DFT results

H/Si(001)-(2×1), cell's unreacted Si-H bonds (14, held in place) around the step H* + H* → H2(g) (with one atom from each of two neighbouring top atoms that aren't dimerised (SiH-H and SiH-H); each site atom also has an outer H), 2.4 nm² cell by PBEsol Born charges (remark: not checked against measurements; the product may have lower forms; rough, from few k-points) → total IR int. of their str. modes (after step, out-of-plane E-field) 187 km/mol
OH-terminated α-cristobalite SiO2(101) with 4.9 single Si-OH groups per nm², cell's unreacted O-H bonds (4, held in place) around the step O-HfCl3* + H2O → O-HfCl2(OH)* + HCl (earlier: HfCl4 binds at O-H and loses Cl as HCl), 1.6 nm² cell by PBEsol Born charges (remark: not checked against measurements; rough, from few k-points) → total IR intensity of their stretching modes before the reaction step (electric field normal to the surface) 159 km/mol
β-Si3N4(0001) surface terminated with 6.0 NH2 and 6.0 NH per nm², cell's unreacted N-H bonds (23, held in place) around the step N-H* + SiMe3Cl → N-SiMe3* + HCl, 1.5 nm² cell by PBEsol Born charges (remark: not checked against measurements; rough, from few k-points) → total IR intensity of their stretching modes before the reaction step (electric field normal to the surface) 249 km/mol
otherwise H-terminated Ge(001)-2×1, cell's unreacted Ge-H bonds (15, held in place) around the step GeH3* → GeH* + H2(g) (at the two atoms of one dimer (Ge-GeH3 and Ge-H)), 2.6 nm² cell by PBEsol Born charges (remark: not checked against measurements; the product may have lower forms; rough, from few k-points) → total IR int. of their str. modes (after step, out-of-plane E-field) 334 km/mol
hydroxylated α-Al2O3(0001), with 15.3 bridging OH per nm², cell's unreacted O-H bonds (19, held in place) around the step O-H* + SiH3(NSi2H6) → O-SiH3* + disilazane, 1.4 nm² cell by PBEsol Born charges (remark: not checked against measurements; rough, from few k-points) → total IR intensity of their stretching modes before the reaction step (electric field normal to the surface) 122 km/mol
(NH2 + H)/AlN(10-10) at full coverage (one NH2 atop each surface Al, one H atop each surface N), cell's unreacted N-H bonds (11, held in place) around the step N-H* + Hf(NEtMe)4 → N-Hf(NEtMe)3* + HNEtMe, 0.9 nm² cell by PBEsol Born charges (remark: not checked against measurements; the product may have lower forms; rough, from few k-points) → total IR int. of their str. modes (after step, out-of-plane E-field) 115 km/mol